4H-SiC (P63mc) doped with nitrogen to 1.3×10²¹ cm⁻³ (2.78% of the carbon sites), dopants: neutral and periodic, site: hexagonal, neighbors: 4 Si, lattice: undoped r2SCAN, site symmetry: 3m, SOC: off
functional: LAK on r2SCAN geometries
remark: not checked against measurements; another form is close in energy, and other methods may prefer it
impurity scattering potential for electrons (rms matrix element times cell volume) at q = 0.79 Å⁻¹ and 0.40 eV from the conduction band edge: 20 eV Å³

β-Ga2O3 (C2/m) with Lu on 8.33% of the Ga sites (3.2×10²¹ cm⁻³), periodic array of neutral dopants, site beside 6 O, at the undoped r2SCAN lattice, no spin-orbit coupling
functional: TASK on r2SCAN geometries
remark: not checked against measurements
impurity scattering potential for electrons (rms matrix element times cell volume) at q = 0.87 Å⁻¹ and 1.74 eV from the conduction band edge: 31 eV Å³